## SiHCH₃/NiSi₂(111) (Si-terminated)
rev-vdW-DF2 results
shortest bond from adsorbate Si to surface Ni: 2.37 Å
shortest bond from adsorbate Si to surface Si: 2.46 Å
C-H bond length within the adsorbate: 1.10 Å
C-Si bond length within the adsorbate: 1.88 Å
Si-H bond length within the adsorbate: 1.50 Å

## SiH3(NMe2) adsorbed on bare Ni(111), coverage 1.20 per nm², reacted: split into SiC2H8N (on Ni) and H (on Ni), 1 Si-H bond opened
vdW-DF2 results
shortest bond from adsorbate Si to surface Ni: 2.25 Å

## Si(OEt)4 adsorbed on bare NiAl(110), 1.08 intact molecules per nm²
r²SCAN+rVV10 results
remark: partly dissociated, with a bond stretched by over 18%
shortest bond from adsorbate Si to surface Ni: 2.21 Å
shortest bond from adsorbate O to surface Al: 1.85 Å
largest change in Si-O bond length on adsorption: 0.327 Å
largest change in C-O bond length on adsorption: 0.021 Å

## SiH₄ adsorbed at the Ni-terminated (100) face of δ-Ni₂Si, with axes b < a < c
rev-vdW-DF2 results
shortest bond from adsorbate Si to surface Ni: 2.35 Å
shortest bond from adsorbate H to surface Ni: 1.52 Å
longest Si-H bond length within the adsorbate: 1.79 Å

## SiHI₂/NiSi(111) (Ni/Si termination, Cp precoverage 1.9 nm⁻²), lateral cell area: 1.54 nm²
rev-vdW-DF2 results
shortest bond from adsorbate Si to surface Ni: 2.21 Å
shortest bond from adsorbate Si to surface Si: 2.92 Å
shortest bond from adsorbate I to surface Si: 2.91 Å
longest I-Si bond length within the adsorbate: 2.65 Å
Si-H bond length within the adsorbate: 1.51 Å